Simulation summary

Formula & Symmetry & Method & Density of states within about 0.2 eV of the Fermi energy [states/eV per atom] & Mean Fermi speed [10⁵ m/s] \\
\hline
Y$_{2}$AuGe & Amm2 & DFT (PBEsol) & 0.518 & 3.304 \\